{"formula": "α-cristobalite SiO2(101) surface with 4.9 single silanol groups per nm²", "case": "band of the O-H stretch of hydrogen-bonded OH bonded to Ta (one mode per cell) at the reacting site after the step Ta-O-H* + HfCl4 → Ta-O-HfCl3* + HCl (earlier: TaCl5 binds at O-H and loses Cl as HCl, then H2O replaces the grafted group's Cl with OH, releasing HCl (four times)), 1.6 nm² cell", "xc": "rev-vdW-DF2", "remark": "the product may have lower forms", "average length of the stretching bonds [Å]": 0.991}